At the HSE level, a zirconium atom occupying an aluminum lattice site in AlN (charge-state-specific ground-state geometry) (remark: not checked against measurements) shows a (0/-1) thermodynamic transition level above the valence band edge of 5.22 eV, a pressure derivative of the (0/-1) level position above the valence-band maximum of 9 meV/GPa and a pressure coefficient of EC − ε(0/-1) of 35 meV/GPa. At the transition-state theory on r2SCAN+rVV10 level, bis(cyclopentadienyl)cobalt adsorbed on a full inhibitor layer of (dimethylamino)trimethylsilane (bound by SiMe3(NMe2) → SiC5H14N* + ½ H2; 2.0 per nm²), less one molecule per cell, on clean Co(0001) surface (10 Pa gas pressure, 1.47 nm² cell) (remark: not checked against measurements; with estimated vibrations) shows a log₁₀ of the equilibrium fractional surface coverage of the undissociated molecule at 250 °C, reactions excluded of -2.4. According to PBE0-D3(BJ)/SMD//B3LYP-D4 with 12 explicit outer waters, the complexation equilibrium [Ga(NO3)(H2O)5]²⁺ + NO3⁻ ⇌ [Ga(NO3)2(H2O)4]⁺ + H2O in water (ligand, in any protonation state: nitrate) (remark: the same calculation in ωB97M-V/SMD missed its lab check; the method's mean absolute error on like measurements is 2.2 log units) has a base-10 logarithm of the binding constant K at 25 °C of 0.6. At the HISS level, interstitial F in amorphous In-Zn oxide (In:Zn = 2:1) (Fermi level at the conduction band minimum, against ½F2) (remark: a learned potential made the glass; not checked against measurements) shows a site-to-site variation (standard deviation) of ΔHf for the defect with charge -1 of 0.30 eV. According to PBEsol ΔSCF on r2SCAN+rVV10 geometries, a surface Si atom (bonded to 3 Si; 0.7 Å below the surface's top heavy atom; one of 4 alike) of unpassivated silicon (100) in the p(2×2) tilted-dimer structure (remark: less sure, as electrons probably drifted into a level that the hole pulls down) has an EB(Si 2p3/2) (E_vac = 0, calibrated to one experimental line) of 104.53 eV and a Si 2p3/2 CLS relative to the substrate component of 0.19 eV. According to DFT-LDA, rocksalt MgO with 2 Mg replaced by Be in a supercell of 16 formula units (one quasi-random cell, (111) film at +2% biaxial strain, space group P1, pseudocubic axes a ≤ b ≤ c, single domain at 0 K and fixed strain) (remark: the same calculation in r2SCAN+rVV10 missed its lab check; r2SCAN+rVV10 misses the rise in permittivity seen in real (Be,Mg)O films) has a lowest principal value of the static dielectric constant κ of 9.76, an intermediate principal static relative permittivity of 10.3 and a maximum principal static relative permittivity of 10.9. At the RPBE at r2SCAN's lattice level, interstitial hydrogen adjacent to interstitial hydrogen in baddeleyite (ZrO2) (charge 0, C1 symmetry, local vibrational mode: the highest of 4, mainly a stretch of H-H) shows a ν_harm of 4179 cm⁻¹. At the r2SCAN molecular dynamics level, the magnesium recoil atom in MgO in Fm-3m, No. 225 ([0.39 -0.47 -1] recoil in a 184-atom cell at 0 K, 6-fold O coordination, launched 32° from the vector to a bonded neighbour, initial line of flight passing 1.1 Å from the O atom 1.8 Å ahead) shows a maximum PKA displacement at a recoil energy of 35.7 eV of 2.45 angstrom, a maximum PKA displacement at a recoil energy of 42.8 eV of 2.69 angstrom, a maximum PKA displacement at a recoil energy of 51.4 eV of 3.22 angstrom, a maximum PKA displacement at a recoil energy of 56.3 eV of 3.51 angstrom and a maximum PKA displacement at a recoil energy of 61.6 eV of 4.54 angstrom. At the rev-vdW-DF2 level, an adlayer of acac on Al-terminated RuAl(100) (1.61 nm² cell, acac: acetylacetonate) (remark: a forced packing, past saturation) shows a Φ at 5.6 adsorbates per nm² of 4.27 eV and a mean net charge per adsorbate from Bader analysis, coverage 5.6 per nm² of -0.98 e. According to r²SCAN, an O atom (bonded to 3 In and 1 Zn; 3.83 Å from the defect) (the higher in coupling of 2 such) at an O vacancy (charge +2; the missing O was bonded to 4 In; nearest metals In at 1.8 Å, In at 2.3 Å, In at 2.7 Å, In at 2.7 Å and In at 3.4 Å) in amorphous indium zinc oxide with an atomic In:Zn ratio of 1:1 (remark: such values missed their lab check; a learned potential made the glass; the structure isn't a minimum in HSE06; includes a lasting rearrangement of the glass; the sign means little, as η is near 1) has a C_Q (e²qQ/h) of ¹⁷O of -2.07 MHz and a quadrupolar asymmetry parameter ηQ of 0.99. At the RPBE-D3//r2SCAN+rVV10 level, Si5H12 adsorbed on hydroxylated α-Al2O3(0001) with 15.3 × 10¹⁴ bridging OH per cm² (adsorbed without dissociation, 0.73/nm²) (remark: not checked against measurements) shows an adsorption energy E_ads (negative = exothermic) of -0.56 eV. According to HSE06 on r2SCAN geometries, the nearest metal to an H on metal at an O vacancy holding one H (charge +1) in amorphous InGaZnO_x (In/Ga/Zn molar ratio 3/1/1) (remark: such values missed their lab check; a learned potential made the glass) has an average magnitude of C_Q(⁷¹Ga) over 4 such Ga sites of 11.3 MHz, a smallest magnitude of the ⁷¹Ga quadrupole coupling constant C_Q over 4 sites where the metal is Ga of 6.8 MHz, a maximum absolute ⁷¹Ga quadrupolar coupling constant C_Q among 4 sites where that atom is Ga of 14.2 MHz and a std. dev. (1σ) of abs(C_Q) for ⁷¹Ga over 4 sites where the atom is Ga of 3.3 MHz. At the HSE level, a Ga vacancy near the interface of Al2O3 on GaN(0001) (6.1 Å into the GaN from interface 1 (Ga-face (0001) GaN against Al2O3), site bonded to 4 N) (remark: one site in one model; the defect moves or rebonds away from this site) shows a total spin magnetisation in charge state +3 of 0.00 Bohr magnetons and a shortest N···N separation across the vacancy, charge state +3 of 1.52 angstrom. At the GGA-PBEsol level, a lithium atom occupying a cobalt lattice site in CaF2-type CoSi2 (remark: not checked against measurements) shows a V_rel of 3.4 Å³, a rate of change of formation energy with (001) in-plane biaxial tensile strain of -32 meV/% and a strain derivative of the defect formation energy under uniaxial tension along [100] of -10 meV/%. At the B2GP-PLYP-D3(BJ)//ωB97X-D3(BJ) level, gaseous RuFCl⁺ (quartet, cation of: chlorofluororuthenium) (remark: the doublet is spin-contaminated, so the true gap may differ much) shows an electronic energy difference E(doublet) − E(quartet) of 0.53 eV. At the a mean-field microkinetic model on rev-vdW-DF2 (worse than guessing on published processes) level, thermal ALD of Ir on Ir(111) using CpIr(COD) and H2 (doses: 10 Pa for 2 s then 100 Pa for 10 s, with 5 s purges, cod: 1,5-cyclooctadiene) (remark: this model missed its lab check; the model has no sink for the precursor's carbon, so any that stays limits growth; no growth of Ir, with solid C favoured; that may be false, as this functional puts deposition too far uphill) shows a net Ir growth per cycle at 200 °C of 0.00 atoms/nm² and a net Ir growth per cycle at 300 °C of 0.079 atoms/nm². According to HSE06 on r2SCAN+rVV10 geometries, a substrate-free Hf0.5Zr0.5O2 film 6 cation layers thick, cut parallel to the (100) plane of the monoclinic P21/c crystal (Hf and Zr on alternate atomic planes, top and bottom surfaces each with 1 O exchanged for 1 NH per 27 Å² cell) (remark: not checked against measurements; sensitive to the arrangement of H; the k-mesh can miss a band edge) has an ionisation potential averaged over the two faces of 6.81 eV, an E_vac − E_CBM averaged over both faces of 1.67 eV and a calculated energy band gap (counting any surface states) of 5.15 eV. At the r2SCAN+rVV10 level, t-ZrO2 (space group P42/nmc) co-doped with 12.5% Y and 6.25% Ce on cation sites plus 3.12% compensating V_O per O site (fully relaxed, single Zr26Y4Ce2O62 SQS) shows a Q_Bader(Y), mean of 2.26 e, a Q_Bader(Zr), mean of 2.69 e, a Q_Bader(Ce), mean of 2.41 e and a Q_Bader(O), mean of -1.35 e. According to HSE, t-ZrO2 (space group P42/nmc) co-doped with 12.5% La and 6.25% Ce on cation sites plus 3.12% compensating V_O per O site (fully relaxed, single Zr26La4Ce2O62 SQS) (remark: not checked against measurements; the tetragonal cell is distorted, and is tetragonal only on average) has a mean electronic dielectric constant of 4.66. According to transition-state theory on ωB97M-V//r2SCAN+rVV10, the reaction Ru(tmm)(CO)3 → Ru(tmm)(CO)2* + CO (Ru(tmm)(CO)3 = tricarbonyl(trimethylenemethane)ruthenium) at a full inhibitor layer of butanoic acid (bound by nPrCOOH + NH2* → C4H7O2* + NH3; 4.3 per nm²) on amorphous Si3N4 surface with 4.3 NH2 nm⁻² and 4.3 NH nm⁻² (10 Pa gas pressure, 1.16 nm² cell) (remark: not checked against measurements; from a constrained structure, not a true saddle; its edge-sharing tetrahedra may be unusually reactive; one patch of a glass that a learned potential made; the slab has a lower form; with estimated vibrations) has a lg(k/s⁻¹) for the reaction starting from the adsorbed state, 250 °C of -17.4. At the PBE0-D3(BJ)//ωB97X-D3(BJ) level, the gas-phase dissociative electron attachment e⁻ + InH2(SiMe3) → InH2⁻ + SiMe3 (remark: not checked against measurements) shows a 0 K thermochemical threshold energy of 1.26 eV. According to r²SCAN, an O atom (bonded to 3 Ga; 3.14 Å from the defect) at interstitial H (charge -1; as a hydroxyl; nearest metals Ga at 2.5 Å, Ga at 2.5 Å, Ga at 2.6 Å, Ga at 2.7 Å and Ga at 2.7 Å) in amorphous Ga2O3 (remark: such values missed their lab check; a learned potential made the glass; metals trap two of the electrons, and in HSE06 such forms are almost never as stable as charge +1; includes a lasting rearrangement of the glass) has a C_Q (e²qQ/h) of ¹⁷O of 4.15 MHz and a quadrupolar asymmetry parameter ηQ of 0.11. According to PBE0-D3(BJ)//ωB97X-D3(BJ), AsBr⁺ formation from gas-phase AsClBr (e⁻ + AsClBr → AsBr⁺ + Cl + 2e⁻) (remark: not checked against measurements) has a 0 K thermochemical threshold energy of 11.96 eV. At the HSE06+rVV10 on r2SCAN+rVV10 geometries level, one W atom on free-standing monolayer 1H-MoS2 with Re in place of one Mo (remark: the same calculation in r2SCAN+rVV10 missed its lab check; a lower state that displaces an atom of the sheet isn't counted) shows an E_bind at the most favourable binding site, free-atom reference, positive when bound of 4.64 eV and a lowest-energy-site energy with respect to an adatom on the pristine monolayer of -2.80 eV. According to r2SCAN-D4//ωB97X-D3(BJ), the gas-phase dissociation SeH(NEtMe) → SeH + NEtMe (remark: not checked against measurements) has a D_0 of 1.80 eV. At the ωB97X-D3(BJ) level, gaseous MoOCl4⁺ (doublet, cation of: tetrachlorooxomolybdenum) shows a ZPVE of 0.257 eV, a min. harmonic vib. freq. of 54 cm⁻¹ and a highest normal-mode frequency (harmonic) of 1172 cm⁻¹. According to scalar-relativistic MP2, the H + In system (two neutral atoms in free space) (lowest-lying state found, unrestricted orbitals) (remark: unlike r2SCAN's) has a number of excess majority-spin electrons at a distance of 0.8 Å of 0.00. At the HSE level, an O vacancy close to the interface between SiO2 and 4H-SiC(11-20) (at a depth of 2.0 Å in amorphous SiO2 from interface 1, 2-fold coordinated by Si) (remark: one site in one model; a metastable level; the defect moves or rebonds away from this site; a nearby site is lower; a lower state of another sort isn't counted; the carrier is trapped on other atoms nearby; not converged with the cell's size; this method missed its lab check) shows a trap energy ET − EV for the -1/-2 transition, with EV of 4H-SiC of 1.93 eV, a -1/-2 transition level below the CBM of 4H-SiC of 1.21 eV, an ε(-1/-2) − E_VBM, a-SiO2 of 4.29 eV and a trap depth below the conduction band of amorphous SiO2, -1/-2 transition of 3.18 eV. According to HSE, F on the O site of an amorphous HfO2 film stacked between Pt(111) electrodes (2.7 Å from the outermost electrode layer at interface 1, site with 2 Hf + 1 Pt nearest neighbours, areal density 9.9×10¹³ cm⁻²) (remark: one site in one model; run without spin; not checked against measurements) has an E_f at the electrode's EF (F2 and O2 molecule references) of -0.87 eV. According to r2SCAN-D4/SMD//B3LYP-D4 with no outer waters, the aqueous equilibrium [Co(H2O)6]²⁺ + H2PO4⁻ ⇌ [Co(H2PO4)(H2O)5]⁺ + H2O (ligand, in any protonation state: phosphate) (remark: the same calculation in ωB97M-V/SMD missed its lab check; the method's mean absolute error on like measurements is 8.8 log units) has a base-10 logarithm of the binding constant K at 25 °C of 5.4. According to LAK on r2SCAN geometries, an In atom (with a share of the trapped electrons; neighbours O at 2.13, 2.16, 2.22 and 2.26 Å; nearest metal In at 2.80 Å; 2.09 Å from the defect) at an O vacancy holding one H (charge -1; as H on metal; the missing O was bonded to 2 In and 2 Ga; nearest metals Ga at 2.0 Å, In at 2.1 Å, In at 2.2 Å, Ga at 2.2 Å and In at 3.5 Å) in amorphous InGaZnO_x (In/Ga/Zn molar ratio 3/2/1) (remark: such values missed their lab check, which had only other elements; a learned potential made the glass; metals trap two of the electrons, and in HSE06 such forms are almost never as stable as charge +1) has a quadrupole coupling constant C_Q of ¹¹⁵In of -307 MHz and a quadrupolar asymmetry parameter ηQ of 0.55. At the r²SCAN level, interfacial C in the Ru(0001)/Ti-TiN(111) coincidence interface (Ti-terminated TiN) (area per solute 1.01 nm², supercell with 16:13 surface cells, rotation angle 13.9°, in-plane strains in TiN of 0.3% and 0.3%) (remark: this method missed its lab check; an idealized interface, with no sites tried inside the TiN; the conductor would break within itself first) shows an effect of solute on work of separation, per solute atom, Rice-Wang (positive = cohesion-enhancing, negative = embrittling), TiN-side fracture surface carrying the solute of 0.32 eV and an areal change in work of separation caused by the solute (negative if embrittling), solute on the TiN fracture surface of 0.05 J/m^2.